Calculated properties

formula, space group, case, functional, remark, result
(001)-oriented rutile MgF2 surface, P42/mnm, thickness t = 6.0 Å, r²SCAN, -, surface energy per unit area 1.1 J m-2
InGa2Al2As5, Imm2, -, PET-OMAD-S (machine-learned potential), -, "Hill shear modulus 32.68 GPa; Young's modulus (Voigt–Reuss–Hill average) 83.54 GPa; ν_H 0.278; H_V (empirical estimate) 4.935 GPa; aggregate compressional wave velocity V_P 4.726 km s⁻¹; speed of sound (shear waves, polycrystal) 2.621 km s⁻¹"
HfTa2C3, I4/mmm, "Mn_Hf, site fraction 1/5", GGA-PBEsol, -, substitutional energy 3.4 eV
(11-20)-oriented K4BePAs surface, R3m, thickness t = 5.7 Å, RPBE+D3, doubtful: it includes the strain energy of another functional's geometry, surface energy per unit area 0.3 J m-2
TaIrSi, Pnma, -, GGA-PBEsol, -, heat of formation -0.9 eV/atom
GeSn5N8, F-43m, "neutral V_N (next to 4 Sn), 28-atom host supercell", GGA-PBEsol, doubtful, total magnetization of the cell 0.185 μ_B; largest atomic spin magnetic moment 0.027 μ_B
CaZn2P2, C2/m, +1.5% biaxial strain in the (11-20) plane, PBE+D3, -, theoretical largest energy gap near the Fermi level 0.724 eV; theoretical electronic gap between occupied and empty levels 0.724 eV
IrPtSi2, Pmc21, -, GGA-PBE, -, heat of formation -0.7 eV/atom
InGa2Al9N12, P31m, -, PET-MAD-S 1.6 (machine-learned potential), -, heat of formation -1.3 eV/atom
YCoGa5, P4/mmm, "neutral Ga_Y, 28-site supercell, all Δμ = 0 relative to the elemental phases", SevenNet-0 (machine-learned potential), -, ΔE_f 2.7 eV
Fe3CoNi2, Pmmm, -, GGA-PBE, -, cell length a 2.517 Å; lattice parameter b 3.547 Å; unit-cell edge length c 7.615 Å; calculated density 8.399 g/cm3; mean nearest-neighbor separation 2.516 Å; shortest interatomic distance 2.516 Å
(11-20)-oriented Fe3Ge2 surface, P-6m2, thickness t = 5.9 Å, r²SCAN, -, magnetic moment per atom 1.4 μB/atom
(001)-oriented trirutile Fe2TeO6 surface, -, thickness t = 13.4 Å, GGA-PBE, not the ground state, magnetic moment per atom 0.8 μB/atom
(11-20)-oriented HfNbAlC surface, P-3m1, thickness t = 8.0 Å, GGA-PBEsol, -, DOS near E_F (about ±0.2 eV) 0.665 states/eV per atom
MnNiP2S6, C2, "neutral Mn_P, 30-atom host supercell", LDA, -, total magnetization of the cell 11 μ_B; largest atomic spin magnetic moment 4.271 μ_B
ScAsSe2Te, R3m, "freestanding sheet, number of layers: 3", PET-OMat-S+D3(BJ) (machine-learned potential), -, energy of cleavage 0.8 J m-2
Ge3SiO8, P2, "In_Ge (site 1 of 3), site fraction 1/6", r²SCAN, -, "cell length a 4.329 Å; lattice parameter b 5.329 Å; unit-cell edge length c 4.809 Å; ⟨d_NN⟩ (dopant site, 6-fold coordination) 2.099 Å; volume change per atom 5.296 %"
HfNbAl6, C2/m, "Sn_Al (next to 8 Al, 3 Hf and 1 Nb), site fraction 1/18", GGA-PBE, -, substitutional energy 0.5 eV
YScAl2N4, Pmmm, -, r²SCAN+rVV10, -, mean atomic volume 11 Å3/atom
GeSi3O8, P2/m, "neutral V_Si (site 1 of 2), 48-atom host supercell", r²SCAN, -, theoretical largest energy gap near the Fermi level 4.491 eV; theoretical electronic gap between occupied and empty levels 0.000 eV
HfZrS4, -, "neutral Hf-on-Zr antisite in a sheet, 36-atom cell, from the pure elements", GGA-PBE, doubtful: it includes the strain energy of another functional's geometry, ΔE_f 0.0 eV
BaSrRuSnO6, I-4, -, RPBE, -, magnetic moment per atom 0.2 μB/atom
TbYFe4, F-43m, "Zr_Y, site fraction 1/4", GGA-PBEsol, -, "cell length a 7.069 Å; ⟨d_NN⟩ (dopant site, 16-fold coordination) 2.932 Å; volume change per atom -1.055 %"
Pb4Hf2TiSnO12, I4mm, -, LAK, -, effective mass of electrons 0.34 m₀